Ag$_{2}$InF$_{6}$ (space group P2$_{1}$/c) was studied in DFT (r2SCAN), where its minimum In–F interatomic distance equals 2.07 Å and its minimum Ag–F interatomic distance equals 2.20 Å. Within r²SCAN+U, Cs$_{2}$PdNp$_{3}$O$_{12}$ (space group R$\bar{3}$m) is found to have a minimum Np–O interatomic distance of 1.98 Å, a minimum Pd–O interatomic distance of 1.98 Å and a minimum Cs–O interatomic distance of 3.31 Å. La2Cu2O5 (space group P-1) was studied in DFT (r2SCAN), where its minimum Cu–O interatomic distance equals 1.87 Å and its minimum La–O interatomic distance equals 2.38 Å. MgPt$_{6}$Sb (space group Fm$\bar{3}$m) was studied in DFT (r2SCAN), where its minimum Mg–Pt interatomic distance equals 2.82 Å and its minimum Pt–Sb interatomic distance equals 2.82 Å. Y3NiAl3Ge2 (space group P-62m) was studied in DFT (r2SCAN), where its minimum Ni–Al interatomic distance equals 2.61 Å, its minimum Al–Ge interatomic distance equals 2.76 Å and its minimum Y–Ni interatomic distance equals 2.80 Å. Ca$_{4}$U$_{2}$O$_{9}$ (space group P$\bar{3}$c1) was studied in r²SCAN+U, where its minimum U–O interatomic distance equals 2.10 Å and its minimum Ca–O interatomic distance equals 2.33 Å. Within DFT (r2SCAN), Mg4In (space group Imma) is found to have a smallest magnesium–magnesium separation d$_{min}$ of 2.92 Å and a minimum Mg–In interatomic distance of 3.07 Å. Within DFT (r2SCAN), Ti$_{5}$Ni$_{2}$Ge (space group I4/mcm) is found to have a smallest nickel–nickel separation d$_{min}$ of 2.34 Å, a minimum Ti–Ni interatomic distance of 2.41 Å and a minimum Ti–Ge interatomic distance of 2.63 Å. Sr$_{3}$YTe$_{4}$ (space group Cmmm) was studied in r²SCAN+rVV10, where its minimum Y–Te interatomic distance equals 3.15 Å and its minimum Sr–Te interatomic distance equals 3.25 Å. Cs2Sn2SeS2 (space group C2/m) was studied in r²SCAN+rVV10, where its minimum Sn–S interatomic distance equals 2.62 Å, its minimum Sn–Se interatomic distance equals 2.67 Å and its minimum Cs–S interatomic distance equals 3.47 Å. W2Pd3Pt (space group Pmm2) was studied in DFT (r2SCAN), where its smallest palladium–palladium separation d$_{min}$ equals 2.69 Å, its minimum Pd–Pt interatomic distance equals 2.72 Å, its minimum W–Pd interatomic distance equals 2.73 Å and its minimum W–Pt interatomic distance equals 2.75 Å. Within DFT (r2SCAN), YMoSi (space group Pnma) is found to have a minimum Mo–Si interatomic distance of 2.58 Å and a minimum Y–Si interatomic distance of 2.88 Å. La$_{3}$As$_{2}$O$_{7}$Br (space group P4$_{2}$/mnm) was studied in DFT (r2SCAN), where its minimum As–O interatomic distance equals 1.76 Å, its minimum La–O interatomic distance equals 2.36 Å and its minimum La–Br interatomic distance equals 3.12 Å. InCrBr$_{2}$Cl (space group P4/mmm) was studied in r²SCAN+U+rVV10, where its minimum Cr–Cl interatomic distance equals 2.41 Å, its minimum Cr–Br interatomic distance equals 2.63 Å and its minimum In–Br interatomic distance equals 3.57 Å. Within DFT (r2SCAN), Ca$_{3}$Ni$_{2}$Al$_{2}$ (space group Pbcm) is found to have a minimum Ni–Al interatomic distance of 2.47 Å, a minimum Ca–Ni interatomic distance of 2.85 Å and a minimum Ca–Al interatomic distance of 2.95 Å. ZnInGaTeS$_{3}$ (space group P1) was studied in r²SCAN+rVV10, where its minimum Ga–S interatomic distance equals 2.29 Å, its minimum Zn–S interatomic distance equals 2.33 Å, its minimum In–S interatomic distance equals 2.48 Å and its minimum Ga–Te interatomic distance equals 2.59 Å.